## Hf2ZrAl [P4/mmm]
HISS results
electronic density of states near the Fermi level (within about 0.2 eV): 0.657 states/eV per atom
⟨v_F⟩: 3.325 10⁵ m/s

## Au₂CrO₂ [P3̄m1], (0001) plane strained biaxially by +1%
r2SCAN+rVV10 results
remark: doubtful
electronic density of states near the Fermi level (within about 0.2 eV): 0.355 states/eV per atom

## LaAuGa₆ [P4/mmm], (100) plane strained biaxially by +2%
DFT-r2SCAN results
electronic density of states near the Fermi level (within about 0.2 eV): 0.243 states/eV per atom
energy relative to the unstrained structure: 4.344 meV atom⁻¹
mean in-plane stress σ_∥ (positive = tensile): 1.516 GPa

## Ti₂SiMoC₄ [P3m1]
DFT-HSE06 results
electronic density of states near the Fermi level (within about 0.2 eV): 0.206 states/eV per atom